BiCl [No. 12], neutral Cl-site vacancy (V_Cl) (site 2 of 2), in the chlorine-rich limit, using a cell of 24 atoms
functional: MACE-MPA-0+D3(BJ) (machine-learned potential)
formation energy: 2.45 eV